With HSE06, we obtain for CsLiTeBr4Cl2 [C2] a cell volume per atom of 38 A^3/atom.
With rev-vdW-DF2, we obtain for the (110) tetragonal PtAg5 surface [#123] (4.0 Å thick film) (remark: doubtful: it includes the strain energy of another functional's geometry) a surface formation energy of 1.3 J m⁻².